Computed values

Calculations on an O atom (bonded to 2 In, 1 Ga and 1 Zn; 2.61 Å from the defect) at interstitial H (charge -1; as H on metal; nearest metals Zn at 1.6 Å, Ga at 1.7 Å, Zn at 3.0 Å, Zn at 3.2 Å and Ga at 3.3 Å) in InGaZnO₄ in the amorphous phase with HSE06 on r2SCAN geometries (remark: such values missed their lab check; a learned potential made the glass; usually not the lowest form at this charge) yield a nuclear quadrupole coupling constant C_Q of ¹⁷O of 1.94 MHz.